Formula	Case	Method	Remark	²⁹Si isotropic hf coupling (Axx + Ayy + Azz)/3 [MHz]	b(²⁹Si) (A∥ = a + 2b) [MHz]
4H-SiC	As–Cl complex (As_{Si}–Cl_{C}), 4H polytype, charge +1, spin 1/2, on the hexagonal site of C and the hexagonal site of Si, about Cs symmetry, nucleus: Si with 4 C at 1.88 to 1.90 Å, 2.65 Å from the atom with the most spin, mean of 2 alike	PBEsol on HSE06 geometries	the isotropic part lacks core polarization	-27.8	-1.17
Si	N–S complex (N_{Si}–S_{Si}), charge 0, spin 1/2, about C3v symmetry, nucleus: Si with 4 Si at 2.35 to 2.36 Å, 3.84 Å from the atom with the most spin, mean of 3 alike	DD-PBE0 on HSE06 geometries	the cell is far too small for this state; sensitive to the k-mesh; the isotropic part lacks core polarization	-11.8	-0.45